Calculated properties

alpha-Al2O3 (R-3c), Ge on Al's site next to Mg on Al's site, charge +1, spin 1/2, about C1 symmetry, nucleus: Mg with 6 O at 1.93 to 2.11 Å, part of the defect, 2.01 Å from the atom with the most spin
functional: HSE06 hybrid DFT
remark: HSE06, which gave the structure, may spread the hole too far; the isotropic part lacks core polarization
principal ²⁵Mg hyperfine value (smallest in size): 0.99 MHz
principal ²⁵Mg hyperfine value (middle in size): 2.53 MHz
principal ²⁵Mg hyperfine value (largest in size): 2.54 MHz

cubic diamond (C), Mg-O pair (Mg_{C}–O_{C}), charge -1, spin 1/2, about Cs symmetry, nucleus: Mg with 1 O at 1.75 Å and 10 C at 1.84 to 2.56 Å, part of the defect, 2.55 Å from the atom with the most spin
functional: HSE06 hybrid DFT
remark: the isotropic part lacks core polarization
principal ²⁵Mg hyperfine value (smallest in size): 0.73 MHz
principal ²⁵Mg hyperfine value (middle in size): 1.79 MHz
principal ²⁵Mg hyperfine value (largest in size): 1.92 MHz